First-principles data

r²SCAN predicts that FeSi₂ (space group Cmce) has an energy separation between the two highest valence bands of 0.21 eV. r²SCAN gives Pd3Cu2Ga4 (space group C2/m) a mean Pd Bader volume of 17.1 Å^3, a mean Cu Bader volume of 12.1 Å^3 and a mean Ga Bader volume of 13.0 Å^3. r²SCAN predicts that HfNi₆Ga (space group P4/mmm) has an absorptive part of the interband relative permittivity at 0.5 eV of 22, an absorptive part of the interband relative permittivity at 0.75 eV of 35, an absorptive part of the interband relative permittivity at 1 eV of 43, an absorptive part of the interband relative permittivity at 1.25 eV of 47, an absorptive part of the interband relative permittivity at 1.5 eV of 45 and an absorptive part of the interband relative permittivity at 2 eV of 33. r²SCAN gives CuTe (space group C2/m) an absorptive part of the interband relative permittivity at 0.5 eV of 29, an absorptive part of the interband relative permittivity at 0.75 eV of 32, an absorptive part of the interband relative permittivity at 1 eV of 26, an absorptive part of the interband relative permittivity at 1.25 eV of 16, an absorptive part of the interband relative permittivity at 1.5 eV of 8.2 and an absorptive part of the interband relative permittivity at 2 eV of 4.4. r²SCAN+rVV10 gives C₁₄H₇NaO₈ (space group P1̄) a stiffness coefficient c11 of 38.1 GPa, a stiffness coefficient c12 of 16.5 GPa, a stiffness coefficient c13 of 17.8 GPa, a stiffness coefficient c22 of 31.4 GPa, a stiffness coefficient c23 of 23.3 GPa and a stiffness coefficient c33 of 66.4 GPa. r²SCAN gives Bi₂IrO₆ (space group P4₂/mnm) a total DOS at the Fermi energy calculated with SOC of 0.20 per eV per atom. r²SCAN+U gives Cu3V4O12 (space group Im-3) a magnetisation μ_0M of 0.063 T and a Fermi-level spin polarization of -100 %. r²SCAN predicts that Zr₂RuAl₃ (space group P6₃/mmc) has a magnetisation μ_0M of 0.058 T and a Fermi-level spin polarization of 46 %. r²SCAN gives La₂RuZn₃ (space group R3̄m) an E_f of -0.30 eV per atom. r²SCAN+rVV10 gives Sr₆IrZn (space group C2/m) an optical dielectric constant (real part, 633 nm) of -6.0 and an ε_2 at 633 nm of 7.7. r²SCAN+rVV10 predicts that Bi₅O₇F (space group P1̄) has an effective electron mass at 29° to the [111̄] direction of 0.86 m₀, an effective electron mass at 35° to the [11̄1] direction of 0.97 m₀ and an effective electron mass at 4° to the [11̄1̄] direction of 1.6 m₀. r²SCAN+rVV10 predicts that BaNiPaSe₄ (space group P2₁/m) has a Ba 5p PDOS per atom integrated over occupied states of 6.0, a band center ε_5p − E_F of occupied Ba states of -13.60 eV, a Ni 3d PDOS per atom integrated over occupied states of 8.8, a band center ε_3d − E_F of occupied Ni states of -1.61 eV, a Pa 6d PDOS per atom integrated over occupied states of 2.8 and a Pa 5f PDOS per atom integrated over occupied states of 1.7. r²SCAN+rVV10 gives Tl₃BiTe (space group P2₁/m) a wavelength of the dip in reflectivity of 660 nm and a minimum reflectance of the dip of 52 %. r²SCAN+rVV10 predicts that CoNbTe₂ (space group Cmce) has an absolute value of the spin moment μ_S at the Co site (SOC included) of 1.17 μ_B. r²SCAN gives NbCoP (space group Pnma) a DOS(E_F) of 0.44 per eV per atom. r²SCAN with spin–orbit coupling predicts that Sr₃Ga₂HfO₈ (space group P3̄m1) has a SOC-induced valence-band spin splitting of 0.00 meV, a linear-in-k valence-band spin-splitting parameter of 0.00 eV Å, a conduction band spin-splitting energy of 0.00 meV and a conduction-band spin-splitting coefficient α of 0.00 eV Å.